{"compound": "Ni2WCu", "space_group": "P4/mmm", "method": "DFT-r2SCAN", "D(E) averaged from about 0.2 eV below to about 0.2 eV above EF [states/eV per atom]": 0.535, "average electron speed at the Fermi level [10⁵ m/s]": 4.333, "modulus of rigidity (Hill average) [GPa]": 90.45, "Young's modulus (Voigt–Reuss–Hill average) [GPa]": 239.3, "c11 [GPa]": 377.1, "c12 [GPa]": 141.5}
{"compound": "AlBGa4N6", "space_group": "R3, no. 146", "system": "at p = 4 GPa", "method": "DFT-r2SCAN", "remark": "without LO-TO splitting", "highest phonon wavenumber at q = 0 (without LO–TO splitting) [cm^-1]": 818}